Computed values

At the r2SCAN+rVV10 level, a surface Ru atom (bonded to O and 9 Ru, and to 2 C of the adsorbate; 0.9 Å below the adsorbate-free surface's top heavy atom) beside intact adsorbed CoCp(CO)2 on Ru(0001) with a quarter monolayer of atomic oxygen adsorbed at hcp hollows in a (2×2) arrangement (θ = 0.99 nm⁻²) shows a bonded Ru–O distance of 2.05 Å, a Ru-Ru bond length (min) of 2.69 Å, a longest Ru–Ru bond length of 2.81 Å, a shortest Ru–C bond length to the adsorbate of 2.11 Å and a Ru-C bond length to adsorbate (max) of 2.12 Å.